When ilmenite-type MgGeO₃ [R3̄] is calculated with DFT-HSE06 (remark: or more), the min[E_CB2(k) − E_CB1(k)] for k near the CBM (HSE06) is 3 eV.